Simulation summary

HfTi2Se6 (space group P-31m) / r²SCAN+rVV10 / Bader partial charge averaged over Hf sites: 2.04 e / Bader partial charge averaged over Ti sites: 1.73 e / Bader partial charge averaged over Se sites: -0.92 e
BiNbO4 (space group I4_1/a) / r²SCAN / per-atom electron population of the occupied Bi(6s) states: 1.8 / centroid of the occupied Bi 6s PDOS (E_VBM = 0): -7.99 eV / per-atom electron population of the occupied Bi(6p) states: 1.1 / centroid of the occupied Bi 6p PDOS (E_VBM = 0): -4.36 eV / per-atom electron population of the occupied Nb(4d) states: 2.6 / centroid of the occupied Nb 4d PDOS (E_VBM = 0): -3.90 eV
EuPt2InSi (space group P4/nmm) / r²SCAN / atomic volume: 20 Å³ per atom
TiGeAs (space group P4/nmm) / r²SCAN / N(EF): 0.35 per eV per atom
Pb2O3 (space group Pnma) / r²SCAN / ⟨V_Bader⟩(Pb): 17.1 Å3 / ⟨V_Bader⟩(O): 13.6 Å3
ZrO(SO4) (space group Pnma) / r²SCAN / magnitude of CQ(S): 1.74 MHz / highest-frequency S NQR line: 0.993 MHz
ScRhIr2B (space group P4/mmm) / r²SCAN / per-atom electron population of the occupied B(2p) states: 2.6 / centre of gravity of the occupied B 2p states with respect to the Fermi energy: -5.51 eV
MgNiIn4 (space group Cmcm) / r²SCAN / Bader partial charge averaged over Mg sites: 1.50 e / Bader partial charge averaged over Ni sites: -0.95 e / Bader partial charge averaged over In sites: -0.14 e